Li2NiSi in F-43m, cubic by r²SCAN => net magnetic moment 0.00 μB per atom
Y16SiC7S8 in P-1 by HSE06 => calculated band gap 0.13 eV